Calculated properties

La₂AuSn [P2₁/m] by r²SCAN → n(Sn 5s) per atom summed over filled states 1.4, tin 5s band centre (filled states only, Fermi level at zero) -7.17 eV, n(Sn 5p) per atom summed over filled states 3.1, tin 5p band centre (filled states only, Fermi level at zero) -1.70 eV
Zr₅Fe₂Au [I4/mcm] by r²SCAN → D(EF) 0.82 per eV per atom
Cs3Ce2ThTe6 [C2/m] by r2SCAN+rVV10 → magnetization M 0.00 Bohr magnetons per atom
La₂Ni₄CuSb₃ [P-4m2], 121Sb Mössbauer spectrum by r²SCAN → mean IS (vs. InSb) 2.18 mm/s